[rSCAN] AuIn (P4/mmm): density of states within about 0.2 eV of the Fermi energy = 0.394 states/eV per atom
[PW91] MnB2 (P6/mmm) (remark: not the ground state): density of states within about 0.2 eV of the Fermi energy = 0.320 states/eV per atom, mean carrier speed at the Fermi energy = 4.812 10⁵ m/s, spin polarization near the Fermi level = 0.57 %, maximum local spin moment = 1.798 μ_B [measured: ordered moment = 2.6 μB (for Mn, 77 K)]
[DFT-PBE] ZrPtGe2Si2 (C2): density of states within about 0.2 eV of the Fermi energy = 0.505 states/eV per atom
[DFT-PBEsol] ZrTa4C5 (R-3m): density of states within about 0.2 eV of the Fermi energy = 0.278 states/eV per atom